DFT results

formula, space group, theory, result
CrAlS₃, Pnma, r2SCAN meta-GGA, formation energy per atom -1.17 eV atom⁻¹
Y₆Te₃SeS₂, C2/m, r2SCAN+rVV10, ε2^inter(3 eV) 3.9; ε2^inter(5 eV) 7.4
Pb₂FrCl₅, I4/mcm, r2SCAN shifted to the HSE06 gap+SOC, "lowest photon energy with direct absorption coefficient α_dir ≥ 1 μm⁻¹ 4.21 eV; calculated absorption onset relative to the band gap 0.15 eV; lowest photon energy with direct absorption coefficient α_dir ≥ 10 μm⁻¹ 4.24 eV; linear absorption coefficient (direct transitions, 589 nm) 0.00 per μm; ideal solar cell efficiency η (thickness L = 0.5 μm, direct absorption) 0.0 %"
Ag₅Ni₂La₄, P2/m, r2SCAN meta-GGA, formation energy per atom -0.25 eV atom⁻¹
AuBaGe₂, Cmcm, r2SCAN meta-GGA, Ba-5d N(EF) per eV per Ba atom 0.31; Au-5d N(EF) per eV per Au atom 0.048; Ge-4s N(EF) per eV per Ge atom 0.019; Ge-4p N(EF) per eV per Ge atom 0.27
Ag3Bi3MnSe8, R-3m, r2SCAN+rVV10, normalized first moment of the occupied Mn 3d projected density of states about EF -3.48 eV; per-atom electron population of the occupied Se(4p) states 4.6; normalized first moment of the occupied Se 4p projected density of states about EF -2.92 eV
ZnAuCuTi, F4̄3m, r2SCAN meta-GGA, volume per atom 14.7 Å3/atom
IrLaC₂, Cc, r2SCAN meta-GGA, elastic modulus c44 48.0 GPa; elastic modulus c55 44.9 GPa; elastic modulus c66 81.6 GPa; elastic modulus c15 11.0 GPa; elastic modulus c25 -4.9 GPa; elastic modulus c35 9.7 GPa
Ti2MoZn, Fm-3m, r2SCAN meta-GGA, volume per atom 15.5 Å3/atom
BiRhSr, P2₁/c, r2SCAN+rVV10, ε2^inter(3 eV) 9.3; ε2^inter(5 eV) 6.6
Ga₆Sc₂La, P6/mmm, r2SCAN meta-GGA, formation energy per atom -0.61 eV atom⁻¹
NpCa₂K₃O₆, C2/m, r2SCAN shifted to the HSE06 gap, static refractive index n(0) 1.79; ε∞ 3.19; index of refraction n for 589 nm light 1.81; optical birefringence (λ → ∞) 0.055; Δn at 589 nm 0.061; constringence 39